Fe on Zn's site in ZnTe [F-43m] (neutral, 4 unpaired electrons, 1e20 defects/cm³, 300 K, relaxation-time approximation) was studied in r2SCAN + T-matrix and Boltzmann transport (remark: this method missed its lab check; leaves out scattering by the defect's spin or reorientation), where its phonon frequency (below which 50% of the heat is carried) equals 0.99 THz and its phonon mean free path (below which 50% of the heat is carried) equals 350 nm.
in-plane Se_S + V_S pair in a suspended 2H-WS2 monolayer was studied in r2SCAN+rVV10 + spin-orbit coupling (remark: such values missed their lab check), where its transition level above valence band (0/-1) equals 1.56 eV, its transition level below conduction band (0/-1) equals 0.15 eV and its transition level relative to the vacuum level (0/-1) equals -4.16 eV.
N_O defect near the interface between amorphous Al2O3 and the amorphous In3GaZn2O8 beneath it (d = 0.2 Å from interface 1 into a-Al2O3, local coordination 3 × Al) was studied in HISS (remark: one site in one model; not converged with the cell's size; the same calculation in HSE06 missed its lab check), where its effective correlation energy U (charge +1) equals -0.09 eV.
Within RPBE//rev-vdW-DF2, the reaction Ru(PhEt)(chd)(g) + 35/6 O3(g) → Ru(s) + C6H6(g) + 8 CO2(g) + 9/2 H2(g) + 3/2 H2O(g) (PhEt: ethylbenzene, chd: 1,3-cyclohexadiene) (remark: this method missed its lab check, putting depositions too far uphill) is found to have an electronic reaction energy of -43.67 eV, a reaction free energy with each gas at 1 bar (200 °C) of -49.40 eV, a reaction free energy with each gas at 1 bar (300 °C) of -50.47 eV and a reaction free energy with each gas at 1 bar (400 °C) of -51.54 eV.
Within r2SCAN, a pair made of substitutional Ge and substitutional Al in cubic diamond (carbon) (energetically preferred configuration in each charge state) (remark: the pair may not be bound) is found to have a relaxation volume (charge 0) of 19.6 Å³, a slope of the formation energy with tensile biaxial strain in the (001) plane (charge 0) of -983 meV/%, a slope of the formation energy with tensile strain under uniaxial stress along [110] (charge 0, minimum over orientations) of -598 meV/% and a slope of the formation energy with tensile strain under uniaxial stress along [110] (charge 0, maximum over orientations) of -372 meV/%.
diffusion of the pair of substitutional S and a vacancy on Si sites along the (011) twin boundary in MnP-type NiSi was studied in PBEsol (remark: not checked against measurements), where its migration barrier (along [100]) equals 1.38 eV, its migration barrier (along [01-1]) equals 1.38 eV, its migration barrier in the easiest direction minus the bulk's equals -0.18 eV and its migration barrier in the easiest direction minus the bulk's, plus the segregation energy equals -0.48 eV.
Within HSE06, Ir substituting for Ga in zinc blende gallium arsenide [F-43m, cubic] (charge +1, spin 1/2, about C3v symmetry, nucleus: Ga with 4 As at 2.44 to 2.48 Å, 4.08 Å from the atom with the most spin, mean of 3 alike) (remark: sensitive to the k-mesh) is found to have a net spin on the atom (in its Voronoi cell) of 0.032 electrons, a net s spin on the atom (in its PAW sphere) of 0.009 electrons, a net p spin on the atom (in its PAW sphere) of 0.020 electrons and a net d spin on the atom (in its PAW sphere) of 0.003 electrons.
Within HSE06 on r2SCAN+rVV10 geometries, (Mg, Si) co-doped layered hexagonal GaN with 8.33% Mg and 8.33% Si on the cation sites, layers held flat (film constrained in plane to the (0001) net of the wurtzite phase, equibiaxial strain +2%, alloy modeled by one Ga40Mg4Si4N48 SQS) (remark: not checked against measurements) is found to have a highest filled level relative to the wurtzite film's (aligned at the anions) of 0.44 eV and a lowest empty level relative to the wurtzite film's (aligned at the anions) of 0.32 eV.
A Ga atom (bonded to 5 O; 2.70 Å from the defect) at interstitial H (charge +1; as a hydroxyl; nearest metals Zn at 2.4 Å, Zn at 2.4 Å, Zn at 2.4 Å, Zn at 2.7 Å and Ga at 2.7 Å) in amorphous Ga-Zn-O with Ga:Zn = 1:1 was studied in LAK on r2SCAN geometries (remark: such values missed their lab check; a learned potential made the glass), where its quadrupole coupling C_Q of ⁷¹Ga equals -19.6 MHz.
Within r2SCAN, a pair made of a Li interstitial and C substituting for O in α-quartz silica [P3_221, trigonal] (N↑ − N↓ equivalent to 2 μB at q = +1 and 1 μB at q = 0, higher-lying local minimum at q = +1) (remark: the pair isn't bound at some charges; this method missed its lab check) is found to have a transition level above valence band (+1/0) of 0.89 eV and a transition level below conduction band (+1/0) of 5.72 eV.
the surface reaction CH3NH* → CH3* + NH* on tetragonal MoSi2(110) (Mo/Si termination) was studied in rev-vdW-DF2 (remark: this method missed its lab check), where its activation barrier from the adsorbed reactant equals 1.56 eV.
Within RPBE, grain boundary diffusion of F in bcc W along the Σ5(210)[001] symmetric tilt boundary (remark: the same calculation in r2SCAN missed its lab check) is found to have an activation energy including any defect formation (along [001]) of 0.85 eV, an activation energy including any defect formation (along [1-20]) of 2.30 eV, an activation energy in the easiest direction minus the bulk's of -0.29 eV and an activation energy in the easiest direction minus the bulk's, plus the segregation energy of -3.43 eV.
Within HSE06, a near-interface C dangling-bond defect (three Si neighbors) in the polar-face SiO2/4H-SiC stack after substitution of B for the undercoordinated atom (at a depth of 1.0 Å in 4H-SiC, measured from interface 2 between its C face (000-1) and SiO2) (remark: one site in one model; shallow levels aren't counted) is found to have a stable charge with the Fermi level at the VBM of 4H-SiC of 1 e and a stable charge with the Fermi level at the CBM of 4H-SiC of -1 e.
a Si vacancy plus added H near the amorphous SiO2/amorphous InGaZnO4 interface (1.8 Å into the a-SiO2 from interface 1) was studied in HSE06 (remark: one site in one model; the passivant doesn't stay bonded at the defect; the defect moves or rebonds away from this site), where its net spin moment (charge state -2) equals 1 μB, its length of the H atom's shortest bond, to O (charge state -2) equals 0.971 Å, its intrinsic atomic orbital (IAO) charge of the H atom (charge state -2) equals 0.41 e and its largest Hirshfeld spin of one atom, on O (charge state -2) equals 0.69 μB.
Within PW6B95-D3(BJ)//ωB97X-D3(BJ), the bimolecular gas-phase exchange YCl3 + AlI3 → YCl2I + AlClI2 (remark: not checked against measurements) is found to have a reaction enthalpy at 298 K of -0.8 kJ/mol.
Within LDA on r2SCAN+rVV10 geometries, a zero-bias junction of FE Hf0.5Zr0.5O2(001) (Pca2_1) with Ti-terminated TiN(111) on both sides (8 cation planes thick, ordered alloy, rock-salt TiN strained to fit the film, abrupt single-domain model, polarization counted from cubic fluorite, with La in place of all the outermost cations and 1/2 O removed for each outermost cation at its top interface, at the top electrode) (remark: the same calculation in r2SCAN+rVV10 missed its lab check; sensitive to spin; includes any change in the interface's bonding) is found to have a change in the electron barrier on polarization switching (pointing away from the electrode minus toward it) of 0.74 eV.